First-principles data

Crystal & Theory & Result \\
\hline
P4_2/mnm TiO2(100)/R-3m Bi2Te3(0001) junction & r2SCAN+rVV10 & separation work 0.212 J/m²; minimum distance across the interface d_min 3.11 Å; dipole potential step across the interface 0.152 eV \\
Pbam Ru5Si3(100)/Fm-3m Cu(110) junction, fit 3 & r2SCAN+rVV10 & separation work 3.69 J/m²; minimum distance across the interface d_min 2.20 Å; work function of the film minus that of the substrate 0.0824 eV \\
Fm-3m K2SnCl6(110)/F-43m TiPtGe(110) junction & r2SCAN+rVV10 & separation work 1.37 J/m²; minimum distance across the interface d_min 2.28 Å; dipole potential step across the interface 0.471 eV \\
Fm-3m MgS(100)/Fm-3m SrO(100) junction & r2SCAN+rVV10 & separation work 1.09 J/m²; minimum distance across the interface d_min 2.42 Å; dipole potential step across the interface 3.12 eV \\